Computed values

crystal	symmetry	functional	remark	directionally averaged hole effective mass (harmonic mean) [m₀]
sodium scandium silver chloride (NaScAg$_{2}$Cl$_{6}$)	R3	DFT (LDA)	doubtful	2.311
As$_{2}$B$_{5}$P$_{2}$Sb	R3m	DFT-r2SCAN	-	0.283
potassium tantalum telluride (K$_{3}$TaTe$_{4}$)	I$\bar{4}$3m	DFT-r2SCAN	-	0.712
InAl5As6	C222	DFT (LDA)	-	0.271
barium strontium tantalum oxide (BaSrTa$_{4}$O$_{12}$)	P2/m	SOGGA	doubtful	1.688
Cs$_{2}$Pd$_{2}$RbS$_{4}$Tl	Cm	DFT-r2SCAN	doubtful	1.287
Ba5Bi2OSe	P4/mmm	DFT-r2SCAN	-	0.236
lithium scandium telluride (LiScTe$_{2}$)	R$\bar{3}$m	LDA (VWN)	-	0.272